compound  symmetry  method  result
Cs5Eu2F13  C2/m  DFT (r2SCAN)  total magnetic moment per atom 0.50 μB/atom
Na2IrAgH6  P-3m1  r2SCAN shifted to the HSE06 gap  direct absorption onset at α = 1 μm⁻¹ 3.77 eV; theoretical energy difference ΔE (absorption onset minus band gap) 0.49 eV; direct absorption onset at α = 10 μm⁻¹ 4.52 eV; α_dir(589 nm) 0.00 per μm; ideal PCE at 0.5 μm absorber thickness (direct transitions only) 0.5 %
Cu2FeF6  P2_1/c, monoclinic  r2SCAN+U  energy above the hull (EAH) 60 meV per atom; crystallographic density Dx 4.46 g/cm³
Sc14HfTi  Amm2, orthorhombic  DFT (r2SCAN)  Ti-site μ_spin magnitude (incl. SOC) 0.76 Bohr magnetons; net spin moment with SOC 7.30 μB per formula unit
Li2VBr2Cl2  Cmmm, orthorhombic  hybrid DFT (HSE06)  theoretical band-gap energy 4.32 eV
CuAu2F8  P2_1/c, monoclinic  DFT (r2SCAN)  energy above the hull (EAH) 0.0 meV per atom; cohesive energy 2.98 eV/atom; crystallographic density Dx 6.69 g/cm³; formation energy per atom including spin-orbit coupling -1.390 eV/atom
Y3Ni2Ge4  C2/m, monoclinic  DFT (r2SCAN)  imaginary part of the interband dielectric function at 0.5 eV 50; imaginary part of the interband dielectric function at 0.75 eV 29; imaginary part of the interband dielectric function at 1 eV 26; imaginary part of the interband dielectric function at 1.25 eV 22; imaginary part of the interband dielectric function at 1.5 eV 20; imaginary part of the interband dielectric function at 2 eV 14
NbSn  P2_13, cubic  DFT (r2SCAN)  imaginary part of the interband dielectric function at 0.5 eV 52; imaginary part of the interband dielectric function at 0.75 eV 32; imaginary part of the interband dielectric function at 1 eV 28; imaginary part of the interband dielectric function at 1.25 eV 24; imaginary part of the interband dielectric function at 1.5 eV 23; imaginary part of the interband dielectric function at 2 eV 17
Ca2Pt2P  C2/c, monoclinic  DFT (r2SCAN)  reflectivity at 450 nm 42 %; reflectivity at 550 nm 42 %; reflectivity at 633 nm 43 %; reflectivity at 650 nm 45 %
LaScAu2  P4/mmm, tetragonal  DFT (r2SCAN)  ρλ product along the least favorable axis 23.4 ×10⁻¹⁶ Ω m²
InAlIrO6  P-31c, trigonal  r2SCAN shifted to the HSE06 gap  RI (long-wavelength limit) 2.72; optical permittivity ε_opt 7.38; index of refraction at 589 nm 3.88; zero-frequency electronic birefringence Δn(0) 0.288; refractive-index anisotropy at 589 nm 0.572; direct absorption onset at α = 1 μm⁻¹ 1.82 eV
MnAuAl2  P4/mmm, tetragonal  DFT (r2SCAN)  Fermi-level density of states g(EF) in the presence of SOC 0.31 per eV per atom
YPdGe2  Immm, orthorhombic  DFT (r2SCAN)  ⟨V_Bader⟩(Y) 15.9 Å3; ⟨V_Bader⟩(Pd) 20.4 Å3; ⟨V_Bader⟩(Ge) 20.4 Å3
SrNiTi(PO4)3  R3, rhombohedral  hybrid DFT (HSE06)  theoretical band-gap energy 1.10 eV
KReCl6  F-43m, cubic  r2SCAN+rVV10  color coordinate L* 46; a* value 3; colour coordinate b* -15; C* 16
Hf2PdZn  P4/mmm, tetragonal  DFT (r2SCAN)  imaginary part of the interband dielectric function at 3 eV 11; imaginary part of the interband dielectric function at 5 eV 9.3